First-principles data

crystal & symmetry & system & functional & calculated band gap [eV] & observed \\
\hline
ScGaN2 & P3m1 & - & HSE06 & 3.48 & - \\
Sr2TiSnO6 & Fm-3m & - & PBE0 & 5.62 & - \\
LaYAl$_2$O$_6$ & R32 & +2.4% [0001] uniaxial strain & vdW-DF-cx & 4.54 & - \\
Ba4HfZrTi2O12 & Amm2 & - & HSE06 & 3.90 & - \\
Zr$_3$InN$_4$ & Pm$\bar{3}$m & - & r2SCAN & 0.00 & - \\
ordered Cd$_{0.8}$Zn$_{0.2}$Te & Imm2 & - & r2SCAN & 1.22 & Cd0.8Zn0.2Te (alloy, F-43m): optical gap 1.57 eV (300 K, transmission cut-on energy, optical transmission) \\
HgCd$_3$S$_3$Se & P3m1 & - & PBE0@PBE & 1.94 & - \\
BiSbSeTe$_2$ & - & two-dimensional structure, biaxial strain ε$_∥$ = +1% & PBE & 0.63 & - \\
CuCr$_2$O$_3$ & C2/m & - & HSE06 & 1.86 & - \\
ScYAl$_2$O$_6$ & P$\bar{3}$m1 & - & HSE06 & 5.51 & - \\
Ga3AlP3Sb & Pmm2 & on the lattice of Ga3AlAs3Sb & HSEsol & 1.10 & - \\
NaLiH2 & P4/mmm & -1% biaxial strain in the (001) plane & PBE & 3.73 & - \\
YSi2TaO8 & I-4m2 & - & HSE06@PBE & 5.32 & - \\
VZn$_3$ & Pm$\bar{3}$m & ε$_{biax}$ = -4.5% in the (001) plane, all other strains zero & WC & 0.00 & - \\
HfWO$_5$ & Pc & - & LAK & 1.36 & - \\
Sn$_4$Ge$_3$ & C2/m & - & optB88-vdW & 0.00 & - \\